NiPd$_9$Cu$_2$ (P4/mmm, #123); r²SCAN; Ni 3d-band center vs. E$_F$ (occupied states) -2.36 eV; Pd 4d-band center vs. E$_F$ (occupied states) -2.72 eV; Cu 3d-band center vs. E$_F$ (occupied states) -2.08 eV